First-principles data

1. K2AgPbBr6 (space group P2_1/c): r2SCAN+rVV10 plasma frequency 1.80 eV, rms Fermi velocity 4.25 ×10⁵ m/s, resistivity times mean free path 66.1 ×10⁻¹⁶ Ω m², lowest plasma frequency 1.58 eV, highest plasma frequency 2.01 eV, resistivity times mean free path along best axis 58.4 ×10⁻¹⁶ Ω m²
2. Cu5Au6Sb (space group P2/m): DFT (r2SCAN) plasma frequency 5.62 eV, rms Fermi velocity 8.14 ×10⁵ m/s, resistivity times mean free path 13.3 ×10⁻¹⁶ Ω m², lowest plasma frequency 5.41 eV, highest plasma frequency 5.84 eV, resistivity times mean free path along best axis 12.7 ×10⁻¹⁶ Ω m²
3. Ba2NiCu2 (space group R-3m): r2SCAN+rVV10 plasma frequency 3.00 eV, rms Fermi velocity 2.80 ×10⁵ m/s, resistivity times mean free path 19.1 ×10⁻¹⁶ Ω m², lowest plasma frequency 2.52 eV, highest plasma frequency 3.21 eV, resistivity times mean free path along best axis 16.9 ×10⁻¹⁶ Ω m²
4. BaGa2Al2 (space group I4/mmm): DFT (r2SCAN) plasma frequency 4.84 eV, rms Fermi velocity 8.20 ×10⁵ m/s, resistivity times mean free path 18.5 ×10⁻¹⁶ Ω m², lowest plasma frequency 3.46 eV, highest plasma frequency 5.40 eV, resistivity times mean free path along best axis 15.5 ×10⁻¹⁶ Ω m²